TlAgBiBr6 in P-31c
functional: r²SCAN+rVV10
Ag–Br nearest-neighbor distance: 2.79 Å
Bi–Br nearest-neighbor distance: 2.87 Å
Tl–Br nearest-neighbor distance: 3.03 Å